Computed values

Ge substituting for Ga (8-fold site) in Zr5Ga4 (P63/mcm) (1 in 16) was studied in DFT (r2SCAN), where its density of states within about 0.4 eV of the Fermi energy equals 0.828 states/eV per atom.
Within rev-vdW-DF2, NbTa2Hf3C6 (P-1, no. 2) is found to have a density of states within about 0.4 eV of the Fermi energy of 0.276 states/eV per atom.
Within DFT (LDA), the point defect P(Ru) in layered perovskite RuSr2O4 (1 in 5) (remark: doubtful: the average over energy may be far from the value at the Fermi level itself, and can even change the other way) is found to have a density of states within about 0.4 eV of the Fermi energy of 0.384 states/eV per atom.
The point defect Y(Ca) in AuCaSr2 (Cmcm, no. 63) (1 in 6) was studied in WC, where its density of states within about 0.4 eV of the Fermi energy equals 1.043 states/eV per atom.
Cl substituting for C in alpha-Ta2C (P-3m1) (25% Cl) was studied in DFT (r2SCAN), where its density of states within about 0.4 eV of the Fermi energy equals 0.454 states/eV per atom.
The point defect As(Pb) in Pb2Pt (I4/mcm, no. 140) (1 in 16) was studied in r²SCAN+rVV10, where its density of states within about 0.4 eV of the Fermi energy equals 0.458 states/eV per atom.
Cu3Ti2 (I4/mmm, no. 139) was studied in DFT (PBEsol), where its density of states within about 0.4 eV of the Fermi energy equals 0.882 states/eV per atom, its spin polarisation in the vicinity of the Fermi level equals 1.47 % and its largest on-site spin moment equals 0.252 μ_B.
Within DFT (r2SCAN), the neutral point defect V(La) in AgRh4La2Sb3 (P-4m2, no. 115) (30-atom cell) is found to have a density of states within about 0.4 eV of the Fermi energy of 0.603 states/eV per atom.
AlSr (Cmcm, no. 63) was studied in rMS-RPBEl, where its density of states within about 0.4 eV of the Fermi energy equals 0.710 states/eV per atom.
Within r²SCAN+D3(BJ), the point defect P(C) (next to 3 Nb and 3 Zr) in Al2Nb3ZrC2 (P3m1, no. 156) (1 in 8) is found to have a density of states within about 0.4 eV of the Fermi energy of 0.377 states/eV per atom.
Within r²SCAN+rVV10+SOC, PdMn3Nb2 (P63/mmc, no. 194) is found to have a density of states within about 0.4 eV of the Fermi energy of 0.875 states/eV per atom.
The neutral point defect V(Pd) in Pd2PtHf (Cmcm, no. 63) (32-atom cell) was studied in hybrid DFT (HSE06), where its density of states within about 0.4 eV of the Fermi energy equals 0.235 states/eV per atom.
Within hybrid DFT (HSE06), the point defect Al(Ge) in CoCrGe (P63/mmc, no. 194) (1 in 12) is found to have a density of states within about 0.4 eV of the Fermi energy of 0.374 states/eV per atom, a spin polarisation in the vicinity of the Fermi level of 4.52 %, a total magnetization of the cell of 55.02 μ_B and a largest on-site spin moment of 3.519 μ_B.
The point defect Cu(Mn) in Ga3MnY2 (P63/mmc, no. 194) (16.7% Cu) was studied in hybrid DFT (HSE06), where its density of states within about 0.4 eV of the Fermi energy equals 0.443 states/eV per atom, its spin polarisation in the vicinity of the Fermi level equals 15.84 %, its total magnetization of the cell equals 21.25 μ_B and its largest on-site spin moment equals 4.323 μ_B.
Within r²SCAN+D3(BJ)+SOC, the point defect Hf(Sc) in Cu3Au-type Ir3Sc (1 in 8) is found to have a density of states within about 0.4 eV of the Fermi energy of 0.865 states/eV per atom.
CmCdO2 (P4/mmm, no. 123) was studied in DFT (PBEsol) (remark: doubtful), where its density of states within about 0.4 eV of the Fermi energy equals 0.774 states/eV per atom and its spin polarisation in the vicinity of the Fermi level equals -73.23 %.